First-principles data

Crystal  System  Method  Remark  Result
RuH(PF₂)(PF₃)* fragmentation step giving RuH(PF₃)* + PF₂* on an Ru(0001) slab  -  RPBE//rev-vdW-DF2  this method puts whole depositions too far uphill; a bond is so stretched that an adsorbate may be little more than its pieces; a ligand is bound by another atom than usual  reaction energy (each species adsorbed separately) 0.15 eV
the reaction SiHBr3* → SiBr3* + H* on Mo(110)  -  rev-vdW-DF2  not checked against measurements  reaction energy (each species adsorbed separately) -1.36 eV
amorphous SiO2 with 4.1 OH per nm²  reaction [C4H12NSi]* + Ru(C6H6)(chd) → [C4H12NSi]Ru(C6H6)* + chd (Ru(C6H6)(chd) = (benzene)(1,3-cyclohexadiene)ruthenium) at a full inhibitor layer of bis(dimethylamino)dimethylsilane (bound by SiMe2(NMe2)2 + H* → SiC4H12N* + C2H7N; 2.1 per nm²), 1.45 nm² cell  rev-vdW-DF2//r2SCAN+rVV10  not checked against measurements; one patch of a glass that a learned potential made; the separated products may be too high; the slab has a lower form  reaction energy (from the separated reactants to the separated products) 2.56 eV